Simulation summary

PBEsol on HSE06 geometries gives Si_La–V_O in hexagonal lanthanum(III) oxide [P-3m1] (charge +2, spin 1/2, on the O site with 6 La at a mean 2.73 Å, about Cs symmetry, nucleus: La with 7 O at 2.38 to 2.75 Å, 6.13 Å from the atom with the most spin) (remark: the isotropic part lacks core polarization) an isotropic hyperfine constant a_iso of ¹³⁹La of 16.3 MHz and an anisotropic ¹³⁹La hyperfine coupling constant b (A∥ = a + 2b) of 0.22 MHz.